DFT results

We ran r2SCAN on Zr5Ni4P4 (I4/m) and found that its L* value is 74, its CIE 1976 a* coordinate is 2, its CIELAB b* is 5 and its C*ab is 6.